Calculated properties

crystal, space group, system, functional, result
Ge2 In1 K1 O6, C2/c, -, r2SCAN, lattice constant a 10.35 Å; lattice constant b 9.528 Å; lattice constant c 5.636 Å
Na4CdAs2, R-3m, "neutral Na vacancy (10-fold site), 28-atom cell, from the pure elements", PET-OMat-S (machine-learned potential), formation energy 1.54 eV